DFT results

LAK gives CdAlGaSe4 (space group I-4) a mixing enthalpy with respect to I-4 CdGa2Se4 and I-4 CdAl2Se4 of 0.529 meV per atom.